According to PBEsol+D3(BJ), C8H8OS2 (P-1) (remark: doubtful) has a conduction-band effective mass of 6.27 m_e.